hydroxylated bixbyite Y2O3(111), with 3.1 bridging OH per nm², reaction OH* + aniline → NHPh* + H2O (surface group's replacement), 1.94 nm² cell | RPBE//r²SCAN+rVV10 (remark: not checked against measurements; a higher saddle may lie on the way; the path ends above the lowest product, and the step's own rise may be far lower; the product isn't quite the equation's) | overall activation energy, largest rise from any state to a later one, with desorption included: 1.49 eV
the aqueous cleavage of the Si-Cl bond of Si(SiH3)3-Cl (a cluster model of silicon after a halogen's etch) by HF2⁻, 2 further explicit waters, etchant at 1 mol/L, associative path | ωB97M-V/C-PCM//B3LYP-D4 (remark: this method missed its lab check; in ωB97M-V/SMD it lies below a neighboring minimum, so is no barrier from that side) | first transition-state free energy referenced to the reactants at infinite separation (silicon–fluorine bond formation, 25 °C): 15.4 kJ/mol
Si(100)-(2×1) slab with one OH at the same end of every dimer in a row and one H at the opposite end, C atom (in a molecule with no bond to the surface; bonded to H, C and N; one of 2 alike) of intact adsorbed 1,3-dimethylimidazol-2-ylidene, 0.85 nm⁻² coverage | r²SCAN on r²SCAN+rVV10 geometries (remark: the surface is metastable, as it has a lower form; at best metastable, as a reacted form is lower) | C Bader charge (ground state): 0.52 e | net Bader charge of the core-ionized carbon atom, core-hole charge included: -0.79 e | Bader electron gain ΔN of the adsorbate in response to core ionization (overestimates the transferred charge): 0.11
bare Ir(111), ordered monolayer of the thiol C12H23F3S (R-SH → RS* + ½ H2, R = 12,12,12-trifluorododecyl) | rev-vdW-DF2 (remark: not checked against measurements; a thicker slab probably binds a little more strongly; a small difference, which magnifies errors) | incremental reaction energy per added molecule (3.14 → 3.93 nm⁻², negative if exothermic): -2.8 eV | incremental reaction energy per added molecule (3.93 → 4.49 nm⁻², negative if exothermic): -1.9 eV
polar Pca2₁ phase of Hf0.25Zr0.75O2 with 6.25 cat.% La and compensating vacancies on 1.56% of O sites, stress-free, one Zr23Hf7La2O63 SQS, homogeneous ferroelectric reversal along the tetragonal-mediated path | LDA (remark: not checked against measurements) | polarisation switching barrier: 45.6 meV per formula unit | energy difference between the reversed and initial states at fixed dopant positions: 37.6 meV per formula unit | P_s = ΔP/2 along the c axis: 48.4 μC/cm2
alpha-cristobalite SiO2 (101) surface carrying 4.9 × 10¹⁴ single silanols/cm², band of the Si-O stretch of OH bonded to Si (mixed with the bend of OH bonded to Si; motion of the slab's own bonds; 5 modes per cell) at the reacting site after the step Hf-O-H* + AlMe3 → Hf-O-AlMe2* + CH4 (earlier: HfCl4 binds at O-H and loses Cl as HCl, then H2O replaces the grafted group's Cl with OH, releasing HCl (three times)), 1.6 nm² surface cell | PBEsol (remark: not checked against measurements; the product may have lower forms) | out-of-plane IR intensity per cell: 170 km/mol
shorted capacitor of polar (Pca21) Hf0.5Zr0.5O2 (001) on Ti-ended TiN(111) and under Pd(111), 8 cation planes thick, ordered alloy, rock-salt TiN and fcc Pd strained to fit the film, abrupt single-domain model, polarization counted from cubic fluorite, polarized toward the top interface, at the interface that the polarization points away from | r²SCAN+rVV10 (remark: not checked against measurements; the top electrode is strained by up to 5.4%) | O(film)–Ti(electrode) contacts per unit interface area: 22.7 per nm² | closest O(film)···Ti(electrode) contact: 2.06 Å | average O(film)–Ti(electrode) contact distance: 2.14 Å | Zr(film)–Ti(electrode) contacts per unit interface area: 12.6 per nm² | closest Zr(film)···Ti(electrode) contact: 2.98 Å | average Zr(film)–Ti(electrode) contact distance: 3.46 Å
bare In0.5Ga0.5As(110) surface, O atom (bonded to Mo) of intact adsorbed MoO2Cl2, 0.69 nm⁻² coverage | r²SCAN on r²SCAN+rVV10 geometries (remark: the alloy is an ordered stand-in) | O Bader charge (ground state): -0.75 e
a free-standing (001) film of 6 cation layers cut from polar orthorhombic (Pca21) Hf0.5Zr0.5O2, polar axis c, Hf and Zr in alternate planes, 1×2 cell, with 2 × (OH⁻ added on the positive face and H⁺ added on the negative face), doped with 1 Ce for Hf per 53 Å² cell, dopants in the outermost cation layer at the polarization's negative face | r²SCAN+rVV10 (remark: this method missed its lab check) | Ce segregation energy relative to the film center, negative when favorable: -1.006 eV per Ce
T-phase (P42/nmc) ZrO2 (101) film with 6 layers of metal ions and vacuum on both sides, (hkl) on the 3.6 × 3.6 × 5.2 Å cell, 2 H2O taken up per face, 2 Al replacing Zr plus 1 O vacancy per 45 Å² in-plane cell, dopants in the mid-film layers | LDA on r²SCAN+rVV10 geometries (remark: not checked against measurements; the doped film is only metastable) | E_sol (α-Al2O3 and m-ZrO2 references): 1.179 eV per Al
aqueous conversion of [Sn(C6H4O2)2(H2O)2] (distorted octahedral, singlet, ligand bound by 4 phenolic O) to [Sn(C6H4O2)2(H2O)3] (pentagonal bipyramidal, singlet, ligand bound by 4 phenolic O), balanced by liquid water; ligand, in any protonation state: catecholate | r²SCAN-D4/SMD//B3LYP-D4 with no outer waters (remark: not checked against measurements) | Gibbs energy change under standard-state conditions at 25 °C: 20.8 kJ/mol
AlH(CH3)2* → AlH(CH3)* + CH3* on the (110) face of CoAl, Al/Co-terminated, with 6.6 CH3 nm⁻² preadsorbed, supercell area of 0.91 nm² | harmonic transition-state theory on RPBE//rev-vdW-DF2 (remark: the layer rearranges into a higher form than its reference, and a lower one may exist; the saddle has no imaginary mode on a rigid slab) | log10 of the rate constant of the forward reaction in s⁻¹ at 200 °C: -0.7 | log10 of the rate constant of the forward reaction in s⁻¹ at 300 °C: 1.5 | log10 of the rate constant of the forward reaction in s⁻¹ at 400 °C: 3.1 | log10 of the backward rate constant in site⁻¹ s⁻¹ at 300 °C and unit coverages: 3.8
InP (110) surface, bare before adsorption, with 4.1 × 10¹⁴ Br atoms/cm² adsorbed, 1.47 nm² supercell | r²SCAN+rVV10 (remark: a rebuilt layer, which a real surface needn't reach; from a provisional projection) | average In-P back-bond ICOHP before surface modification (bonds that stay intact, surface In that receives 1 added Br): -4.62 eV | mean ICOHP per intact In–P back bond in the modified surface, surface In carrying 1 added Br: -4.21 eV
bare TiN(100) surface, S atom (bonded to 2 O, and to Ti of the surface) of intact adsorbed SO2, 0.86 nm⁻² coverage | r²SCAN+rVV10 | S–O bond length: 1.60 Å | r(S_ads–Ti_surf): 2.59 Å | vertical distance above the highest heavy atom of the adsorbate-free surface: 2.2 Å
outward migration of oxygen at Ru(0001), weakest-bound of 9 O adatoms per supercell (15.7 atoms/nm²), from its preferred site 2.15 to 4.3 Å below the surface to its preferred subsurface site in the top 2.15 Å, others still adsorbed | rev-vdW-DF2 (remark: not checked against measurements) | overall energy barrier without zero-point correction: 1.24 eV | ZPE correction to E_a: -0.03 eV | attempt frequency ν_0 (T = 300 °C): 8.9e+12 s⁻¹
monoclinic (P21/c) HfO2 with Gd on 12.5% of the cation sites and F on 6.25% of the anion sites, stress-free, one quasi-random Hf28Gd4O60F4 cell | PBEsol (remark: not checked against measurements) | smallest of the three pseudocubic lattice parameters: 5.171 Å | b_pc (a_pc ≤ b_pc ≤ c_pc): 5.208 Å | length of the longest pseudocubic cell edge: 5.325 Å